* MoSn2O6 (space group P42/mnm), oxygen-site sulfur (site 1 of 2), sublattice concentration 1/24: r²SCAN theoretical energy gap between occupied and unoccupied states 0.000 eV
* TiTa3V8 (space group P3m1), neutral vanadium vacancy (site 1 of 4), periodic cell with 36 atoms: r²SCAN average displacement of first-nearest-neighbor atoms away from the defect site -0.212 angstrom, maximum change in position of a host atom 0.240 angstrom
* Ag2CdSiSe2Te2(110) surface (space group Fmm2), 9.1 Å thick film: SevenNet-0 (machine-learned potential) γ_surf 0.26 J/m²
* YInSe3 (space group P21/m), (010) surface, 6.2 Å film: r²SCAN γ_surf 0.57 J/m²
* D024 TiPt3 (space group P63/mmc), Sc substituting for Pt (site 1 of 2), 1 in 24: r²SCAN DOS within ~0.4 eV of EF 0.541 states/eV per atom
* SrCaNb2O6(100) surface (space group I-42m), 8.4 Å thick film: PBEsol+DMFT maximum long-time d-shell magnetic moment in the paramagnetic phase 0.438 μ_B, largest instantaneous d-electron local moment 1.508 μ_B, mass enhancement m*/m 1.558
* antiperovskite La3InO, neutral lanthanum vacancy, 40-atom supercell, elemental reference states: r²SCAN formation enthalpy 1.54 eV
* Li, (0001) film, about 15 Å thick, with Mg for the outermost Li: AM05 theoretical band-gap energy 0.00 eV